1. K₄TeSe in P4/mmm, cell parameters taken from Rb₄TeSe: HSE06 average nearest-neighbor distance ⟨dNN⟩ 3.568 Å, mean bond length between the K site and its 10 nearest neighbours 3.934 Å
2. LiGaS₂ in I4̄2d, cell parameters taken from LiAlS₂: r²SCAN average nearest-neighbor distance ⟨dNN⟩ 2.314 Å, mean bond length between the Ga site and its 4 nearest neighbours 2.279 Å
3. PbCd₃Se₂S₂ in C2, shear strain of +4.5% between the [001] and [010] directions: GGA-PBEsol average nearest-neighbor distance ⟨dNN⟩ 2.585 Å, shortest Cd–X distance (X in the first shell) 2.504 Å, longest Cd–neighbour distance in the first coordination sphere 2.692 Å
4. CdHg₂STe₂ in P3m1, cell parameters taken from MgHg₂STe₂: r²SCAN average nearest-neighbor distance ⟨dNN⟩ 2.683 Å, mean bond length between the Cd site and its 4 nearest neighbours 2.683 Å
5. AuSn₂In in I4̄m2, cell parameters taken from AuAg₂In: r²SCAN average nearest-neighbor distance ⟨dNN⟩ 2.937 Å, mean bond length between the Sn site and its 12 nearest neighbours 2.962 Å
6. In₅AlN₃P₃ in P3m1, shear strain of +3.6% between the [0001] and [11̄00] directions: r²SCAN average nearest-neighbor distance ⟨dNN⟩ 2.219 Å, shortest N–X distance (X in the first shell) 1.880 Å, longest N–neighbour distance in the first coordination sphere 2.276 Å
7. Cd₂Zn₄SeS₅ in P1, uniaxially strained by +3% along [001], zero transverse strain: r²SCAN average nearest-neighbor distance ⟨dNN⟩ 2.396 Å, shortest S–X distance (X in the first shell) 2.339 Å, longest S–neighbour distance in the first coordination sphere 2.579 Å
8. LaCu₄In₂ in I4/mmm, cell parameters taken from LaPd₄In₂: r²SCAN average nearest-neighbor distance ⟨dNN⟩ 2.666 Å, mean bond length between the Cu site and its 9 nearest neighbours 2.887 Å
9. PdGaSn in F-43m, on the lattice of PdAlSn: r²SCAN average nearest-neighbor distance ⟨dNN⟩ 2.668 Å, mean bond length between the Ga site and its 4 nearest neighbours 2.668 Å
10. InGeSb₂ in R3̄m, cell parameters taken from InSnSb₂: r²SCAN average nearest-neighbor distance ⟨dNN⟩ 3.021 Å, mean bond length between the Ge site and its 6 nearest neighbours 2.983 Å
11. YTa2Si2C in P4/mmm, on the lattice of YMo2Si2C: r²SCAN average nearest-neighbor distance ⟨dNN⟩ 2.241 Å, mean bond length between the Ta site and its 2 nearest neighbours 2.101 Å
12. K2NiF4-type Ca₂SiO₄, shear strain of +4.5% between the [001] and [100] directions: HSE06 average nearest-neighbor distance ⟨dNN⟩ 1.941 Å, shortest Si–X distance (X in the first shell) 1.783 Å, longest Si–neighbour distance in the first coordination sphere 1.800 Å